{"formula": "SnKIO6", "sg": "#149", "xc": "HSE06", "theoretical band-gap energy [eV]": 4.23}